We ran harmonic transition-state theory on rev-vdW-DF2 on the reaction Ru(Me-amd)2(CO)2* → Ru(CH3NC(CH3)NCH2)(Me-amd)(CO)2* + H* on Ru(0001) precovered with 1.9 Me-amd per nm² (1.59 nm² cell, Me-amd: N,N'-dimethylacetamidinate) (remark: this method missed its lab check on clean surfaces' barriers; may be too fast, as any rise to the separated fragments isn't counted) and found that its log10(kf/s⁻¹) at 200 °C is 9.7, its log10(kf/s⁻¹) at 300 °C is 10.3, its log10(kf/s⁻¹) at 400 °C is 10.7 and its log10(sr) at 300 °C, with sr the reactive sticking coefficient without blocking by the layer is 0.0.